1. AuAg2SiSe4 (space group I-42m): r2SCAN+rVV10 per-atom electron population of the occupied Ag(4d) states 9.8, band center ε_4d − EF of occupied Ag states -3.67 eV, per-atom electron population of the occupied Au(5d) states 9.6, band center ε_5d − EF of occupied Au states -3.52 eV, per-atom electron population of the occupied Si(3p) states 2.3, per-atom electron population of the occupied Se(4p) states 4.6
2. Ga2Ir4FeMg (space group P4/mmm): r2SCAN per-atom electron population of the occupied Fe(3d) states 6.4, band center ε_3d − EF of occupied Fe states -4.04 eV, per-atom electron population of the occupied Ir(5d) states 8.2, band center ε_5d − EF of occupied Ir states -3.07 eV, per-atom electron population of the occupied Ga(4s) states 1.2, band center ε_4s − EF of occupied Ga states -8.02 eV
3. PaOAt3 (space group C2/m): r2SCAN+rVV10 per-atom electron population of the occupied At(6p) states 5.0, centre of gravity of the occupied At 6p states with respect to the top of the valence band -1.76 eV
4. Al2PtLa (space group Cmcm): r2SCAN per-atom electron population of the occupied Al(3p) states 2.1, band center ε_3p − EF of occupied Al states -2.87 eV